Calculated properties

At the DFT-LDA level, Rh substituting for Cu in BaCu2O2 [I41/amd] (1 in 12) shows a computed widest band gap in the vicinity of the Fermi level of 0.657 eV and a computed gap between the highest occupied and lowest unoccupied levels of 0.000 eV.

At the r2SCAN+SOC level, ThSi2-type YSi₂(110) (thickness t = 5.5 Å) shows a γ_surf of 0.8 J/m^2.

According to DFT-LDA, TiPdNiAl [F-43m, #216] has a density of electronic states g(E) within roughly 0.4 eV on either side of the Fermi level of 0.791 states/eV per atom.

At the r2SCAN+SOC level, Ca3Pt2Ga9 [C2/m] shows a density of electronic states g(E) within roughly 0.4 eV on either side of the Fermi level of 0.299 states/eV per atom.